MACE-MPA-0+D3(BJ) (machine-learned potential) run on monoclinic CuAlSeTe (Cc) finished: volume per atom = 24.1 Å³/atom
hybrid DFT (HSE06) run on Mg3La4Sc (P4/mmm), (110) surface, 8.2 Å film finished: calculated band gap = 0.00 eV